Simulation summary

formula, theory, remark, result
Ru_Mo defect 1.1 Å beneath the Si-terminated surface of tetragonal MoSi2(112), r2SCAN+rVV10 on rescaled rev-vdW-DF2 geometries, the same calculation in rev-vdW-DF2 missed its lab check on pure metals, "substitution energy (Ru taken from solid Ru, Mo returned to solid Mo) -0.31 eV; segregation energy (from the like site 5.0 Å deep, negative if this site is favored) -0.39 eV"
substitutional Br impurity at a lattice site 1.8 Å beneath the (100) surface of Cu, BEEF-vdW on rescaled rev-vdW-DF2 geometries, "the same calculation in rev-vdW-DF2 missed its lab check on pure metals; metastable, as the impurity lies over 1 eV lower away from the site", "substitution energy (Br taken from gaseous HBr minus ½ H2, Cu returned to solid Cu) 2.28 eV; segregation energy (from the like site 5.4 Å deep, negative if this site is favored) 0.12 eV"